First-principles data

## hexagonal La2O3 in P-3m1, Sr on La's site next to a vacancy of O, charge 0, spin 1/2, on the O site with 6 La at a mean 2.73 Å, about Cs symmetry, nucleus: La with 7 O at 2.36 to 2.72 Å, 6.18 Å from the atom with the most spin
DFT-HSE06 results
∫(ρ↑ − ρ↓) dV over the atom's Voronoi cell: 0.001 electrons

## first transition state in the aqueous cleavage of the Si-O bond of SiH(SiH3)2-OH (a cluster model of silicon) by acid hydrolysis with H3O⁺, 3 further explicit waters, etchant at 1 mol/L, associative path; at this point: Si-O forms and H transfer
ωB97M-V/SMD//B3LYP-D4 results
Wiberg bond index (WBI) for the Si-O bond to the departing group: 0.52
IAO charge on the central Si atom: 0.60 e
IAO charge q(O) of the leaving atom: -0.75 e
Wiberg bond order (WBO) of the forming silicon–oxygen bond: 0.18

## amorphous La2Si2O7, reaction Si-O + H2 → Si-H + H-O of one molecule with one Si-O bond, at one 1.59 Å bond picked for a low transition state, with the attacked Si bonded to 4 O, and the leaving O to 1 Si and 2 La at angles of 94° and 114° to the bond
r2SCAN+rVV10 results
remark: this method missed its lab check on reaction energies; a learned potential made the glass; other bonds change too; the search is unsure in glasses with a metal; the attacked bond doesn't fully break
Gibbs energy of reaction Δ_rG (25 °C, all partial pressures 1 bar): 1.48 eV
Gibbs energy of reaction Δ_rG (400 °C, all partial pressures 1 bar): 1.99 eV
Gibbs energy of reaction Δ_rG (900 °C, all partial pressures 1 bar): 2.68 eV

## interstitial C near the interface of nitrided SiO2 on the polar faces of 4H-SiC, 0.6 Å into the amorphous SiO2 from interface 2, the C face, (000-1), of 4H-SiC against nitrided SiO2, bonded to 1 N + 1 O + 1 Si at charge +2, bonded to 1 N + 1 O + 2 Si at charge -2
HISS results
remark: one site in one model; a metastable level in HSE06; its depth differs with its charge; the same calculation in HSE06 missed its lab check
trap energy E_T − E_V for the +2/+1 transition, with E_V of 4H-SiC: 0.25 eV

## zircon-type HfSiO4, vanadium at the hafnium position, charge 0, spin 1/2, about D2d symmetry, nucleus: V with 8 O at 2.05 to 2.17 Å, part of the defect and with the most spin
DFT-HSE06 results
remark: not checked against measurements
⁵¹V quadrupolar coupling constant: -12.9 MHz
EFG asymmetry parameter η: 0.00

## ferroelectric orthorhombic HfO2, fluorine at the oxygen position neighboring scandium at the hafnium position, charge -1, spin 1/2, on the O site with 3 Hf at a mean 2.10 Å, about C1 symmetry, nucleus: Hf with 6 O at 2.06 to 2.34 Å and 1 F at 2.32 Å, with the most spin
DFT-HSE06 results
remark: this charge is never the stable one; the electron may be partly the host's own
∫(ρ↑ − ρ↓) dV over the atom's Voronoi cell: 0.239 electrons
s contribution to the site's PAW-sphere spin magnetisation: 0.002 electrons
N_p↑ − N_p↓ in the atom's PAW sphere: 0.003 electrons
atomic d spin population ρ_d (PAW sphere): 0.207 electrons

## lone vanadium atom on a free-standing one-layer 1T-TiS2 membrane with one missing S atom in the top face, at its adsorption site for approach from above
r2SCAN+rVV10 results
remark: this method missed its lab check
height relative to the layer mid-plane (negative below): 2.05 Å

## freestanding (111) film of cubic-phase CeO2 (fluorite, space group Fm-3m) with a thickness of 6 cation layers, unpassivated slab, 1×2 in-plane supercell, 1 Hf in place of Ce per 102 Å², dopants in the outermost cation plane
one-shot HSE06 on r2SCAN+rVV10 orbitals and geometries results
remark: the same calculation in r2SCAN+rVV10 missed its lab check
segregation energy from the film's middle (negative if favorable): 0.208 eV per Hf

## amorphous In-Zn-O with In:Zn = 2:1, In atom (neighbours O at 2.09, 2.14, 2.21 and 2.23 Å; H at 2.14 Å; nearest metal In at 3.17 Å; 1.76 Å from the defect) at an O vacancy with one H 3.1 Å away (charge 0; as H on metal; the missing O was bonded to 3 In and 1 Zn; the metals nearest to the vacant site are In at 1.8 Å, In at 2.2 Å, In at 2.2 Å, In at 3.4 Å and In at 3.5 Å)
HSE06 on r2SCAN geometries results
remark: not checked against measurements; a learned potential made the glass; the structure isn't a minimum in HSE06; this method's Ga and In couplings were 30 to 70% too small in two measured radicals; the isotropic part lacks core polarization; this form is never the stable one in HSE06
¹¹⁵In isotropic hyperfine coupling constant: 1346 MHz
¹¹⁵In A-tensor principal value (smallest by absolute value): 1288 MHz
principal hyperfine parameter A_ii of ¹¹⁵In (second largest in magnitude): 1292 MHz
¹¹⁵In hyperfine interaction along the principal axis of strongest coupling: 1460 MHz

## gallium silicate model compound SiF3-OGa(OH)2(H2O) undergoing neutral Si–O hydrolysis in aqueous medium, microsolvated by 3 additional waters, in pure water, associative channel
LC-ωPBE-D3(BJ)/SMD//B3LYP-D4 results
remark: this method missed its lab check; includes the metal's uptake of water; the metal may hold too few waters; forms with a further bridge, which can be much lower, were left out
ΔG of the reactant complex vs. separated reactants (25 °C): -17.9 kJ/mol
Gibbs free energy of the first transition state (Si-O bond formation and H transfer) relative to the separated reactants at 25 °C: 14.0 kJ/mol
free-energy difference at 25 °C (first intermediate, an adduct, minus separated reactants): -4.5 kJ/mol
Gibbs energy ΔG of transition state 2 (transfer of hydrogen) relative to the infinitely separated reactants at 25 °C: 7.9 kJ/mol
ΔG(IM2) relative to isolated reactants (adduct, T = 25 °C): -8.9 kJ/mol
G(TS3, Si-O breaking) − ΣG(isolated reactants) at 25 °C: 23.7 kJ/mol

## OH-terminated Si(111) (one OH per surface Si atom), band of the antisymmetric deformation of CH3 bonded to Si (6 modes per cell) at the reacting site after the step O-H* + SiMe3(NMe2) → O-SiMe3* + HNMe2, 1.2 nm² per periodic cell
DFT-PBEsol results
remark: an idealized termination; the product may have lower forms
harmonic freq. (intensity-weighted avg.): 1398 cm-1

## BCl3 on bare alpha-Al2O3(1-102), molecularly adsorbed at 0.82 per nm²
HSE06-D3//r2SCAN+rVV10 results
remark: not checked against measurements
adsorption energy (negative if bound): -2.90 eV

## second transition state in the aqueous cleavage of the Si-N bond of Si(OSiH3)2(NH2)-NHSiH3 (a cluster model of silicon oxynitride) by H3PO4 with H3O⁺, 3 further explicit waters, etchant at 1 mol/L, its parts already together, associative path; at this point: H transfer
B3LYP-D4/C-PCM results
internuclear distance of the scissile Si–N bond to the leaving group: 1.799 Å
absolute value of the imaginary frequency: 966 cm-1

## AlN in P63mc, V on Al's site at the threading screw (c-type) dislocation, pure screw, b = [0001] along its own line, minimum-energy core found, single defect in a cell 10.0 Å long along the line
HSE06 on r2SCAN geometries results
remark: not checked against measurements
ε(+2/+1) − E_VBM in the bulk: 1.32 eV
ε(+1/0) − E_VBM in the bulk: 2.29 eV
ε(0/-1) − E_VBM in the bulk: 4.67 eV

## pristine IrO2(110) surface, etch step *OH + *OH → *O + H2O(g) (H2O forming from OH and a neighbouring OH; once the site has reacted with 2 HCl), 1.20 nm² slab cell
r2SCAN+rVV10 results
remark: a structure isn't fully relaxed; the initial surface may have a lower form
zero-point correction to the reaction energy to the separated products: -0.20 eV

## a shorted capacitor of polar (Pca21) HfO2 (001) between VO2-ended SrVO3(001) electrodes, 8 cation planes thick, cubic perovskite SrVO3 strained to fit the film, abrupt single-domain model, polarization counted from cubic fluorite
PBEsol in Quantum ESPRESSO on r2SCAN+rVV10 geometries results
remark: the same calculation in HSE06 missed its lab check; the electrode is strained by up to 7.2%; an electrode reconstructed; sensitive to spin
electron barrier Φ_e at the interface with negative bound polarization charge: 2.09 eV
electron barrier height for polarization directed toward the interface: 2.94 eV
hole Schottky barrier height with polarization pointing away from the interface: 2.35 eV
Schottky barrier for holes Φ_Bp (P toward the contact): 1.51 eV

## zinc-blende CdS, lead at the cadmium position, μ_i = μ_i(pure element) for every species
DFT-HSE06 results
remark: not checked against measurements
defect formation energy E^f for a mid-gap Fermi level: 1.21 eV
defect charge state q (E_F at midgap): 0.00 e
defect formation energy at the valence band maximum (q = +2): -0.20 eV
defect formation energy at the valence band maximum (q = +1): 0.32 eV
defect formation energy at the valence band maximum (q = 0): 1.21 eV

## amorphous In-Ga-O with In:Ga = 2:1, O atom (of a hydroxyl; neighbours In at 2.17 Å (which has 6 O), In at 2.20 Å (6 O), In at 2.27 Å (6 O); H at 0.974 Å; 0.97 Å from the defect) at an O vacancy holding two H (charge +2; as one H on metal and a hydroxyl; the missing O was bonded to 1 In and 2 Ga; nearest metals Ga at 2.0 Å, Ga at 2.1 Å, In at 2.4 Å, In at 3.0 Å and Ga at 3.7 Å)
LAK ΔSCF on r2SCAN geometries results
remark: a learned potential made the glass; without the cell's charged background, about 0.2 eV higher per unit of positive charge
O 1s binding energy relative to the average for oxygen in the defect-free film: 2.42 eV

## Ni2Si in Pnma, bromine interstitial, Br on the Si site with the host atom pushed off it, p(Br2) = 1 bar, assuming no compound formation
r2SCAN+rVV10 on rescaled r2SCAN geometries results
remark: not checked against measurements; the whole cell distorts with the interstitial, so it may depend much on the cell's size; the small cell strains the interstitial, raising its energy
log₁₀ solubility of Br (Br/host atomic ratio) at 100 °C: -106.4
log₁₀ solubility of Br (Br/host atomic ratio) at 400 °C: -61.0
log₁₀ solubility of Br (Br/host atomic ratio) at 800 °C: -39.9

## RuAl in Pm-3m, randomly placed Mg atoms on Ru sites, 11.8 per 100 lattice sites, or 24% of the Ru sites, atoms at rest, averaged over directions
PBEsol + Kubo-Greenwood results
ρ_res: 113 μΩ-cm
residual electrical resistivity normalized by defect concentration: 9.6 μΩ cm per % of sites

## an extra Ge atom in amorphous TaB2, relaxed from the largest voids, mean over sites
DFT-r2SCAN results
remark: a learned potential made the glass
Bader charge of Ge at rest: -0.21 e
atoms-in-molecules (AIM) volume of Ge at its stable site: 14.4 Å^3
magnetic moment of Ge at rest: 0 Bohr magnetons
shortest Ge–X distance (X = any atom), relaxed geometry: 2.10 Å

## amorphous Ga-Zn-O with Ga:Zn = 2:1, Ga atom (bonded to 4 O; 3.54 Å from the defect) at an O vacancy (charge 0; the missing O was bonded to 3 Ga; nearest metals Ga at 1.3 Å, Ga at 1.8 Å, Ga at 2.9 Å, Zn at 3.4 Å and Ga at 3.5 Å)
LAK on r2SCAN geometries results
remark: such values missed their lab check; a learned potential made the glass; includes a lasting rearrangement of the glass
⁷¹Ga NMR quadrupolar coupling parameter C_Q: -25.3 MHz

## bare Al(111), ordered monolayer of the thiol C11H22S (R-SH → RS* + ½ H2, R = undec-10-enyl), 4.84 molecules per nm², 1 per cell
optB88-vdW on rev-vdW-DF2 geometries results
remark: not checked against measurements; noisy by about 0.05 eV
substrate work function before coating: 4.26 eV

## bixbyite Y2O3, aluminum at the yttrium position neighboring zirconium at the yttrium position, charge +2, C1 symmetry, local vibrational mode: the only one found about its light atoms, mainly a stretch of O-Al
PBEsol at r2SCAN's lattice results
remark: its lab check passed, but had no case like this; may lie within the host's longitudinal optical band
ω_harm: 592 cm-1

## C in Fd-3m, substitutional magnesium atom neighboring interstitial carbon, charge -1, C1 but nearly Cs symmetry, local vibrational mode: the 2nd highest of 2 found about its light atoms, mostly of atoms other than the defect's C
PBEsol at r2SCAN's lattice results
ω_harm: 1586 cm-1

## α-cristobalite SiO2(101) surface with 4.9 single silanol groups/nm², reaction O-SiH2(NMe2)* + H2O → O-SiH2(OH)* + HNMe2 (co-reactant's ligand exchange; following O-H* + SiH2(NMe2)2 → O-SiH2(NMe2)* + HNMe2; the grafted Si is bonded to one O of the surface), A_cell = 1.63 nm²
transition-state theory on RPBE//r2SCAN+rVV10 results
remark: r2SCAN+rVV10 missed its lab check on barriers
lg(r/s⁻¹) per vacant site for reaction from the gas phase at 100 °C and 1 Torr: -6.2
lg(r/s⁻¹) per vacant site for reaction from the gas phase at 200 °C and 1 Torr: -4.7
lg(r/s⁻¹) per vacant site for reaction from the gas phase at 300 °C and 1 Torr: -3.8
lg(r/s⁻¹) per vacant site for reaction from the gas phase at 400 °C and 1 Torr: -3.1
base-10 logarithm of the forward reaction rate constant (s⁻¹) from the adsorbed complex at 100 °C: 0.6
base-10 logarithm of the forward reaction rate constant (s⁻¹) from the adsorbed complex at 200 °C: 2.8

## a bilayer of BiTeBr (Te-Bi-Br from the bottom) on BiTeBr (Br-Bi-Te from the bottom) sliding from AcB CbA to AcB AcB stacking, sites lettered from the bottom, anions in capitals
optB86b-vdW results
remark: not checked against measurements
fixed lattice constant (a = a_monolayer): 4.265 Å

## F interstitial at the coincidence-lattice interface between tetragonal-phase MoSi2(110) and Ru(0001), 1 solute per 1.24 nm², 7:19 surface unit cell match, twist angle 4.2°, Ru strain 1.6% and 1.3%
DFT-r2SCAN results
remark: this method missed its lab check; an idealized interface, with no sites tried inside the Ru; the conductor would break within itself first
solute-induced change in the work of separation per solute atom in the Rice-Wang model, solute on the Ru side after fracture (negative = embrittling): -3.33 eV
ΔW_sep (solute on the Ru fracture surface): -0.43 J m-2

## wurtzite GaN in P63mc, boron at the gallium position neighboring interstitial nitrogen, charge -1, Cs symmetry, local vibrational mode: the 10th highest of 10, in a phonon gap
DFT-r2SCAN results
squared amplitude of the normalised mass-weighted eigenvector on one N atom at a distance of 1.65 Å from the defect B: 0.21
normalised kinetic energy distribution (KED) weight in the mode for a neighbouring N atom 1.48 Å away from the defect's N: 0.19
fraction of the mode's kinetic energy localized on the defect's N atom: 0.14
fractional contribution to the mode kinetic energy from a Ga atom in the neighbourhood of the defect: 0.10
fraction of the mode's kinetic energy localized on the defect's B atom: 0.06

## cubic BAs in F-43m, sodium at the boron position, 1×10²⁰ cm⁻³ defects in the -2 charge state, Na displaced on relaxation into an interstitial–vacancy-like pair, without phonon–carrier scattering
HSE06 (partly with r2SCAN force constants) + T-matrix and Boltzmann transport results
remark: the same calculation in r2SCAN missed its lab check on dopants that give free carriers; from a small supercell, whose images affect the defect strongly; rough, as a distortion around the defect is nearly unstable
reduction in lattice thermal conductivity at 300 K: 94 %
extra thermal resistivity at T = 300 K: 9.7 m K/kW

## HCl on Al/Cu-terminated η2-CuAl(001) (axis setting b < c < a)
r2SCAN+rVV10//rev-vdW-DF2 results
remark: the same calculation in rev-vdW-DF2 missed its lab check
adsorption energy E_ads (negative = bound): -0.34 eV

## cubic InP in F-43m, nitrogen at the phosphorus position neighboring a missing phosphorus atom, charge +3, atom: P with 4 In at 2.53 to 2.61 Å, 4.1 Å from the defect
DFT-r2SCAN results
ground-state Bader charge of P: -0.81 e
P Bader charge variation ΔQ with respect to the perfect lattice: 0.01 e